Y3Mg3CuAgAu [No. 174] / r2SCAN meta-GGA / electrons per atom (filled shells, Y 4d): 2.3 / band centre from the Fermi level (filled shells, Y 4d): -1.76 eV / electrons per atom (filled shells, Cu 3d): 9.8 / band centre from the Fermi level (filled shells, Cu 3d): -3.12 eV / electrons per atom (filled shells, Ag 4d): 9.8 / band centre from the Fermi level (filled shells, Ag 4d): -5.35 eV
BiCrSe2 [R-3m] / r²SCAN+rVV10 / electrons per atom (filled shells, Bi 6s): 1.9 / band centre from the Fermi level (filled shells, Bi 6s): -10.86 eV / electrons per atom (filled shells, Bi 6p): 2.8 / band centre from the Fermi level (filled shells, Bi 6p): -2.83 eV / electrons per atom (filled shells, Cr 3d): 4.8 / band centre from the Fermi level (filled shells, Cr 3d): -2.48 eV
Cs4PbO3 [No. 4] / r²SCAN+rVV10 / electrons per atom (filled shells, O 2p): 5.2 / band centre from the valence band top (filled shells, O 2p): -1.20 eV
Pd2Ag5Ga [No. 55] / r2SCAN meta-GGA / electrons per atom (filled shells, Pd 4d): 9.4 / band centre from the Fermi level (filled shells, Pd 4d): -2.83 eV / electrons per atom (filled shells, Ag 4d): 9.8 / band centre from the Fermi level (filled shells, Ag 4d): -4.82 eV / electrons per atom (filled shells, Ga 4s): 1.3 / band centre from the Fermi level (filled shells, Ga 4s): -6.74 eV
Ti3Zn2 [I4/mmm] / r2SCAN meta-GGA / electrons per atom (filled shells, Ti 3d): 3.1 / band centre from the Fermi level (filled shells, Ti 3d): -1.45 eV / electrons per atom (filled shells, Zn 3d): 9.9 / band centre from the Fermi level (filled shells, Zn 3d): -7.34 eV
BaYCuS3 [No. 63] / r2SCAN meta-GGA / electrons per atom (filled shells, Ba 5p): 6.0 / band centre from the valence band top (filled shells, Ba 5p): -12.84 eV / electrons per atom (filled shells, Y 4d): 1.9 / electrons per atom (filled shells, Cu 3d): 9.7 / band centre from the valence band top (filled shells, Cu 3d): -1.75 eV / electrons per atom (filled shells, S 3p): 5.0
Zr6ZnSn2 [No. 189] / r2SCAN meta-GGA / electrons per atom (filled shells, Sn 5p): 3.1 / band centre from the Fermi level (filled shells, Sn 5p): -2.41 eV
TlPSe2S [Immm] / r²SCAN+rVV10 / electrons per atom (filled shells, Tl 6s): 1.9 / band centre from the valence band top (filled shells, Tl 6s): -4.17 eV / electrons per atom (filled shells, Tl 6p): 0.9 / electrons per atom (filled shells, P 3p): 2.9 / electrons per atom (filled shells, Se 4p): 4.4 / band centre from the valence band top (filled shells, Se 4p): -2.00 eV
Ti2FePdPt2Al2 [No. 115] / r2SCAN meta-GGA / electrons per atom (filled shells, Ti 3d): 2.8 / band centre from the Fermi level (filled shells, Ti 3d): -2.68 eV / electrons per atom (filled shells, Fe 3d): 6.9 / band centre from the Fermi level (filled shells, Fe 3d): -2.01 eV / electrons per atom (filled shells, Pd 4d): 9.3 / band centre from the Fermi level (filled shells, Pd 4d): -3.94 eV
Lu(OH)3 [No. 148] / r2SCAN meta-GGA / electrons per atom (filled shells, H 1s): 0.3 / band centre from the valence band top (filled shells, H 1s): -5.04 eV
MnPd5Al [P4/mmm] / r2SCAN meta-GGA / electrons per atom (filled shells, Mn 3d): 5.4 / band centre from the Fermi level (filled shells, Mn 3d): -2.96 eV / electrons per atom (filled shells, Pd 4d): 9.4 / band centre from the Fermi level (filled shells, Pd 4d): -2.61 eV / electrons per atom (filled shells, Al 3p): 1.9 / band centre from the Fermi level (filled shells, Al 3p): -3.32 eV
Sr2Cu(PO4)2 [No. 12] / r2SCAN meta-GGA / electrons per atom (filled shells, Cu 3d): 9.2 / band centre from the valence band top (filled shells, Cu 3d): -1.97 eV / electrons per atom (filled shells, P 3p): 1.0 / band centre from the valence band top (filled shells, P 3p): -5.27 eV / electrons per atom (filled shells, O 2p): 5.1 / band centre from the valence band top (filled shells, O 2p): -3.06 eV